formula, symmetry, theory, result
tetragonal Ca2CuAuN, "P4/mmm, No. 123", r2SCAN, volumetric mass density 6.421 g/cm3; mean nearest-neighbour distance 2.360 Å; length of lattice vector a 4.945 Å; c lattice constant 3.751 Å; average Cu-site bond length (2 nearest neighbors) 1.876 Å
cubic Y2CuIn, "Fm-3m, No. 225", r2SCAN, volumetric mass density 6.132 g/cm3; mean nearest-neighbour distance 3.152 Å; length of lattice vector a 7.280 Å; average In-site bond length (8 nearest neighbors) 3.152 Å
TaTiGe, Fmmm, r2SCAN, volumetric mass density 10.14 g/cm3; mean nearest-neighbour distance 2.637 Å; length of lattice vector a 5.146 Å; lattice constant b 8.731 Å; c lattice constant 8.785 Å; average Ti-site bond length (15 nearest neighbors) 3.041 Å
hexagonal LaPdAl, "P-6m2, No. 187", r2SCAN, volumetric mass density 6.365 g/cm3; mean nearest-neighbour distance 2.818 Å; length of lattice vector a 4.464 Å; c lattice constant 4.117 Å; average Al-site bond length (3 nearest neighbors) 2.577 Å